formula & symmetry & method & lowest zone-center optical phonon frequency (negative if imaginary) [cm^-1] \\
\hline
BaSrNb2O6 & Fm-3m & SevenNet-l3i5 (machine-learned potential) & 65.89 \\